First-principles data

We ran r2SCAN+D3(BJ) on C10H24Cu2N4O8 (P-1) (under 4 GPa pressure) (remark: not the ground state; doubtful: two programs disagree under rVV10) and found that its cell parameter along the b axis is 7.920 Å and its lattice parameter c is 7.759 Å.